At the DFT (PBE) level, a Cl(Se) center (site 2 of 2) in trigonal HgCd5Se2Te4 (P3m1, #156) (1 of 6 replaced) shows an a-axis length of 4.621 Å, a lattice parameter c of 22.51 Å, an average bond length at the dopant site (4 nearest neighbors) of 2.934 Å and a change in cell volume per atom of 1.450 %.
According to hybrid DFT (HSE06), a rhombohedral Pb2STe(11-20) slab (R-3m, #166) (4.4-Å-thick slab) has an IP of 5.20 eV.